Calculated properties

calcium gallium aluminum sulfide CaGaAlS4 (C2/c, monoclinic), tin-on-gallium substitution (SnGa), 1 in every 6 substituted by PBEsol+D3 => total spin magnetic moment of the cell 0.933 μ_B, maximum site-projected spin moment 0.147 μ_B
hexagonal delafossite CuO2Sc, vanadium-on-copper substitution, 25% V-doped by r²SCAN+SOC (remark: doubtful: the moment doesn't fit the electron count, so bands are partly filled on this k-mesh) => total spin magnetic moment of the cell 2.48 μ_B, maximum site-projected spin moment 2.054 μ_B, largest magnitude of the atomic orbital moment μL 0.053 μ_B
AuOScSe (P21, monoclinic), neutral vacancy on the scandium sublattice (VSc) (site 2 of 2), 32-atom host supercell by DD-RSH-CAM (remark: doubtful) => total spin magnetic moment of the cell 0.000 μ_B, maximum site-projected spin moment 0.095 μ_B
PbFCl-type lanthanum fluoride sulfide, nitrogen-on-sulfur substitution (NS), 1 in every 8 substituted by r2SCAN => total spin magnetic moment of the cell 1 μ_B, maximum site-projected spin moment 0.874 μ_B
Ga3AlN4 (R3m), neutral Ga vacancy (site 2 of 3), 32-atom cell by vdW-DF => total spin magnetic moment of the cell 3 μ_B, maximum site-projected spin moment 0.755 μ_B
Cu2O10P2U (C2/m, monoclinic), selenium-on-oxygen substitution (SeO) (site 4 of 4), 1 in every 20 substituted by r2SCAN => total spin magnetic moment of the cell 0.000 μ_B, maximum site-projected spin moment 0.709 μ_B
strontium indium rhodium oxide Sr3InRhO6 (R-3c, rhombohedral), nickel-on-rhodium substitution (NiRh), 1 in every 4 substituted by PBEsol => total spin magnetic moment of the cell 1 μ_B, maximum site-projected spin moment 0.758 μ_B
intermetallic CrAl (Pnma, orthorhombic), neutral vacancy on the chromium sublattice (VCr) (next to 8 Al and 6 Cr), 32-atom host supercell by r2SCAN (remark: doubtful: the moment doesn't fit the electron count, so bands are partly filled on this k-mesh) => total spin magnetic moment of the cell 5.833 μ_B, maximum site-projected spin moment 3.006 μ_B
periclase (magnesia), nickel-on-magnesium substitution (NiMg), 1 in every 27 substituted by LDA+U => total spin magnetic moment of the cell 2 μ_B, maximum site-projected spin moment 1.694 μ_B
wurtz-stannite Ag2CdS4Si, niobium-on-cadmium substitution (NbCd), 1 in every 4 substituted by BEEF-vdW => total spin magnetic moment of the cell 1.075 μ_B, maximum site-projected spin moment 0.740 μ_B
cesium telluride Cs2Te3 (Immm, orthorhombic), antimony-on-tellurium substitution (SbTe) (4-fold site), 1 in every 21 substituted by mTASK => total spin magnetic moment of the cell 1 μ_B, maximum site-projected spin moment 0.281 μ_B
GeS2 (I-42d), Nb substituting for Ge, 1 in 10 by r2SCAN => total spin magnetic moment of the cell 1 μ_B, maximum site-projected spin moment 0.538 μ_B
GeSi5 (Cc, monoclinic), neutral vacancy on the silicon sublattice (VSi) (site 1 of 5), 72-atom host supercell by LDA (remark: doubtful: the moment doesn't fit the electron count, so bands are partly filled on this k-mesh) => total spin magnetic moment of the cell 0.504 μ_B, maximum site-projected spin moment 0.203 μ_B
CaAl2O4 (P21/m), H substituting for O (site 3 of 4), 6.25% H by TPSS => total spin magnetic moment of the cell 1 μ_B, maximum site-projected spin moment 0.093 μ_B
hexagonal MnCoGe (P63/mmc), Au substituting for Co, 1 in 12 by r2SCAN (remark: doubtful) => total spin magnetic moment of the cell 51.54 μ_B
InSSbSe2, neutral selenium antisite on the indium site (SeIn) in a sheet, 35-atom host supercell by r2SCAN => total spin magnetic moment of the cell 1 μ_B, maximum site-projected spin moment 0.221 μ_B
Cd4Se3Te (P3m1, trigonal), neutral cadmium antisite on the tellurium site (CdTe) (site 1 of 2), 48-atom host supercell by PBEsol (remark: doubtful: the moment doesn't fit the electron count, so bands are partly filled on this k-mesh) => total spin magnetic moment of the cell 1.556 μ_B, maximum site-projected spin moment 0.155 μ_B
barium gallium oxide BaGa4O7 (C2/c, monoclinic), nitrogen-on-oxygen substitution (NO) (site 3 of 4), 1 in every 14 substituted by r²SCAN+D4 => total spin magnetic moment of the cell 1 μ_B, maximum site-projected spin moment 0.686 μ_B
chromium silver zinc sulfide Cr4AgZnS8 (F-43m, cubic), vanadium-on-chromium substitution, 25% V-doped by HSE06 => total spin magnetic moment of the cell 10 μ_B, maximum site-projected spin moment 2.912 μ_B
AgZnPO4 (silver zinc phosphate) (I-4, tetragonal), silicon-on-phosphorus substitution (SiP), 1 in every 5 substituted by r2SCAN => total spin magnetic moment of the cell 1 μ_B, maximum site-projected spin moment 0.129 μ_B
thortveitite (scandium disilicate) (C2/m, monoclinic), palladium-on-scandium substitution (PdSc), 1 in every 8 substituted by LDA+U => total spin magnetic moment of the cell 0.999 μ_B, maximum site-projected spin moment 0.585 μ_B
palladium bismuth manganese oxide Pd3Bi2MnO8 (P-1, triclinic), tin-on-bismuth substitution (SnBi), 1 in every 4 substituted by HSEsol => total spin magnetic moment of the cell 5 μ_B, maximum site-projected spin moment 2.802 μ_B
ilmenite nickel titanium oxide (R-3, rhombohedral), copper-on-nickel substitution (CuNi), 12.5% Cu-doped by HSE06 (remark: not the ground state; doubtful) => total spin magnetic moment of the cell 15 μ_B
15R-silicon carbide, vanadium-on-silicon substitution (site 5 of 5), 1 in every 35 substituted by PBEsol => total spin magnetic moment of the cell 1 μ_B, maximum site-projected spin moment 0.741 μ_B